{"compound": "Ga2Al3PSb4(11-20)", "space_group": "R3m", "system": "4.2 Å thick", "method": "r2SCAN meta-GGA", "electron affinity [eV]": 3.66}
{"compound": "BiSbSe3", "space_group": "R3m", "system": "nanosheet, number of layers: 2", "method": "DFT (PBE)", "remark": "doubtful", "electron affinity [eV]": 4.98}
{"compound": "Ca2OsH6(111)", "space_group": "Fm-3m", "system": "12.4 Å thick", "method": "DFT (PBE)", "electron affinity [eV]": 1.17}
{"compound": "SnPb2SeTe2", "space_group": "P-3m1", "system": "(10-10) surface, 15.4 Å film", "method": "DFT (PBEsol)", "electron affinity [eV]": 3.96}